| compound | symmetry | system | theory | volume [Å³/atom] |
|---|---|---|---|---|
| Ge3Si3N8 | R3 | +3% uniaxial strain along [0001] | HSE | 10.5 |